When La3ZnO (Pm-3m) is calculated with WC, the mean density of states in a window of roughly ±0.2 eV centred on EF is 0.689 states/eV per atom.
We ran B1WC on BaAu2HfSe4 (I222) and found that its calculated band gap Eg is 2.12 eV.
We ran PET-OMat-S (machine-learned potential) on LiMnS2 (C2/m) (P = 6 GPa) and found that its cell volume per atom is 13.6 A^3/atom.
We ran r2SCAN on ordered MnS0.5Te0.5 (I-42d) (remark: not the ground state) and found that its magnetic moment per atom is 2.50 μB/atom.